Calculated properties

| Crystal | Symmetry | Case | Functional | Remark | Result |
|---|---|---|---|---|---|
| BaSr₂Al₄O₉ | R3̄m | - | PBEsol | - | heat of formation -2.94 eV per atom |
| In₄AlN₅ | Imm2 | - | HSE06 | - | theoretical bandgap 1.08 eV |
| Ir2PdZn3 | Cmmm | - | HSE06 | without LO-TO splitting | highest-frequency Γ mode without LO–TO splitting 231 1/cm |
| RbCu₃TeSe | P3m1 | - | MACE-MPA-0 (machine-learned potential) | - | lowest Γ-point phonon frequency excluding acoustic modes (imaginary reported as negative) 45.39 1/cm |
| HgSb₂Se₂Cl₂ | C2/m | - | PET-OMAD-S+D3(BJ) (machine-learned potential) | - | heat of formation -0.44 eV per atom |
| CdSnAsSb | R3m | +4.5% uniaxial strain along [0001], other dimensions held | r2SCAN | - | average nearest-neighbor distance 2.686 Å; shortest As–neighbor distance in the first coordination shell 2.605 Å; longest As–neighbour distance in the first coordination sphere 2.636 Å |
| Fe₂SnGe | Fm3̄m | - | PBEsol | - | lowest Γ-point phonon frequency excluding acoustic modes (imaginary reported as negative) 165.1 1/cm |
| Rb2LiZrOF5 | I4mm | - | SevenNet-l3i5 (machine-learned potential) | without LO-TO splitting | highest-frequency Γ mode without LO–TO splitting 736 1/cm |
| SnGe₂SiO₈ | Immm | - | TM | - | me* 0.25 m_e |
| HfZr₃C₂N₂ | Pmmm | with the lattice vectors of HfTi₃C₂N₂ | PBEsol | - | electron-phonon coupling strength λ 0.370; electron mean free path (EMFP) at 300 K 15.29 nm |
| CaAgGaTe₃ | Cm | - | HLE16 | - | theoretical direct gap Eg,dir 0.969 eV |
| YVS4 | P-1 | at 3 GPa | DD-RSH-CAM | - | theoretical bandgap 2.55 eV |